formula; symmetry; theory; result
RbFeOHF₃; Pnma; r²SCAN; "D_calc 3.80 g/cm^3; cohesive energy (E_coh) 4.21 eV/atom"
MnAlSi; P4/nmm; r2SCAN+rVV10; "D_calc 4.40 g/cm^3; formation energy with respect to competing phases 51 meV atom⁻¹; cohesive energy (E_coh) 4.30 eV/atom; Fermi-level density of states 0.29 per eV per atom"
V₃O₆H; Cm; r²SCAN; "D_calc 4.32 g/cm^3; formation energy with respect to competing phases -7 meV atom⁻¹; cohesive energy (E_coh) 5.77 eV/atom"
Y2V2O7; Fd-3m; r2SCAN+U; "D_calc 5.20 g/cm^3; formation energy with respect to competing phases 40 meV atom⁻¹"
RhLiRb₂Br₆; Fm3̄m; r2SCAN+rVV10; "D_calc 4.51 g/cm^3; formation energy with respect to competing phases 46 meV atom⁻¹; cohesive energy (E_coh) 3.15 eV/atom"
Cr₅Fe₂S₈; P3̄m1; GGA-PBE; "D_calc 4.45 g/cm^3; formation energy with respect to competing phases 71 meV atom⁻¹; cohesive energy (E_coh) 4.23 eV/atom; Fermi-level density of states 0.34 per eV per atom"
Ir₂MgLaSi; P4/nmm; GGA-PBE; "D_calc 10.00 g/cm^3; formation energy with respect to competing phases -52 meV atom⁻¹; cohesive energy (E_coh) 5.85 eV/atom; Fermi-level density of states 0.39 per eV per atom"
K4Ra2SnAs4; P61; r2SCAN+rVV10; "D_calc 4.34 g/cm^3; formation energy with respect to competing phases -30 meV atom⁻¹; cohesive energy (E_coh) 2.89 eV/atom"
WVZr; Imma; GGA-PBE; "D_calc 10.25 g/cm^3; formation energy with respect to competing phases -13 meV atom⁻¹; cohesive energy (E_coh) 6.74 eV/atom; Fermi-level density of states 1.28 per eV per atom"
RbTlS; C2/m; GGA-PBEsol; D_calc 5.19 g/cm^3
Hg₉Te₇; P3m1; r²SCAN; "D_calc 8.09 g/cm^3; formation energy with respect to competing phases 45 meV atom⁻¹; cohesive energy (E_coh) 1.38 eV/atom; Fermi-level density of states 0.14 per eV per atom"
LiCu3HfSe4; P-43m; GGA-PBE; "D_calc 5.75 g/cm^3; formation energy with respect to competing phases -2 meV atom⁻¹; cohesive energy (E_coh) 3.95 eV/atom"
FeBrCl₂; C2/c; r2SCAN+U+rVV10; "D_calc 3.79 g/cm^3; formation energy with respect to competing phases 82 meV atom⁻¹"
Cr₂YSi₂C; P4/mmm; r²SCAN; "D_calc 5.20 g/cm^3; formation energy with respect to competing phases 21 meV atom⁻¹; cohesive energy (E_coh) 5.13 eV/atom; Fermi-level density of states 0.43 per eV per atom"
PdPtBe2; P4/mmm; r²SCAN; "D_calc 11.80 g/cm^3; formation energy with respect to competing phases 8 meV atom⁻¹; cohesive energy (E_coh) 5.03 eV/atom; Fermi-level density of states 0.24 per eV per atom"
OsCuK₂O₆; I4/mmm; r²SCAN; "D_calc 5.60 g/cm^3; formation energy with respect to competing phases 83 meV atom⁻¹; cohesive energy (E_coh) 4.35 eV/atom"